Simulation summary

Compound, Case, Method, Remark, Silicon-hydrogen distance in the activated complex (bond being broken) [angstrom], "Imaginary frequency of the transition state (magnitude, rigid slab) [cm-1]", Transition-state net Bader charge of the adsorbate [e], ZPE difference between transition state and initial state [eV]
the reaction SiH3Cl* → SiH2Cl* + H* on Si-terminated C54-TiSi2(111) precovered with 8.8 Si per nm², 1.36 nm² cell, rev-vdW-DF2, -, 1.79, 299, -0.29, -0.10
*SiHF₂ → *SiF₂ + *H over Rh(111), -, rev-vdW-DF2, the saddle is mainly another motion than the bond's breaking, 1.50, 29, 0.27, -0.01